Simulation summary

Calculations on ScTi2Co3 in P4/mmm, #123 with rVV10 yield a DOS within ~0.4 eV of EF of 0.834 states/eV per atom, a spin polarization near the Fermi level of 23.27 % and a largest on-site spin moment of 0.873 Bohr magnetons. With DFT-r2SCAN, we obtain for a film with its surfaces parallel to the (100) planes of SrPd2Sb2 (about 14 Å thick, with nickel in place of the outermost palladium) a DOS within ~0.2 eV of EF of 0.478 states/eV per atom. With r2SCAN+D3(BJ), we obtain for CsK2AsO4 in I-42m, #121 a ΔHf of -1.90 eV/atom. With DFT-HSE06, we obtain for Nb substituting for V in Sc2VRh5B2 in P4/mbm (1 in 4) a DOS within ~0.4 eV of EF of 0.178 states/eV per atom, a spin polarization near the Fermi level of 6.74 %, a M_tot per cell of 6.407 Bohr magnetons and a largest on-site spin moment of 1.861 Bohr magnetons. With r2SCAN+SOC, we obtain for Ge substituting for In (next to 2 As and 2 P) in In5GaP4As2 in P-4m2 (1 in 10) a theoretical widest gap in the density of states around EF of 0.426 eV and a theoretical electronic gap between occupied and empty levels of 0.000 eV. With r2SCAN+D3(BJ), we obtain for a monoclinic hafnium oxide(110) slab in P21/c, #14 (t_film = 3.6 Å) an ionization energy of 6.75 eV. Calculations on the (100) surface of AgCu in P4/nmm (4.3 Å film) with DFT-HSE06 yield a theoretical band gap Eg of 0.00 eV. Calculations on a Ti2CSb(10-10) slab in P63/mmc, #194 (t_film = 13.9 Å) with DFT-r2SCAN yield a theoretical band gap Eg of 0.00 eV. With PET-OMat-S (machine-learned potential), we obtain for a neutral Ir monovacancy in WMoIr3Co3 in P-6m2, #187 (24-atom supercell, referenced to the pure elements) an energy of formation of 2.79 eV. Calculations on the (11-20) surface of SrMg2Zn2In2 in R-3m (11.5 Å film) with DFT-HSE06 (remark: doubtful) yield a DOS within ~0.2 eV of EF of 0.368 states/eV per atom. Calculations on BeAg2SnS4 in I-4, #82 with PET-OMat-S (machine-learned potential) yield an elastic stiffness constant C44 of 25.02 GPa, an isotropic Poisson ratio (VRH) of 0.344, a longitudinal sound speed in the polycrystalline material of 4.404 km s⁻¹, a transverse elastic wave velocity in the polycrystal of 2.149 km s⁻¹ and a Debye temperature (elastic) of 258.1 K. With LAK, we obtain for a Pb-for-Bi substitution in a sheet of GeBiSbTe4 (substituted fraction x = 1/4) (remark: doubtful: the k-mesh, or the interpolation on it, may be too coarse) a workfunction of 5.08 eV. Calculations on a Fe2Ni3Cu(110) slab in P4/mmm, #123 (t_film = 10.5 Å) with DFT-PBEsol yield a workfunction of 4.81 eV. With r2SCAN+D3(BJ)-ATM, we obtain for a neutral B interstitial in MoIr6Rh in P-6m2 (24-atom cell) a DOS within ~0.4 eV of EF of 0.929 states/eV per atom. With DFT-HSE06, we obtain for the (010) surface of Y3Au4Ga2 in C2/m (4.5 Å film) a theoretical band gap Eg of 0.00 eV. Calculations on Ba4Li3AgHf2S10 in P1, #1 with DFT-PBEsol yield a volume of 22.7 Å3/atom.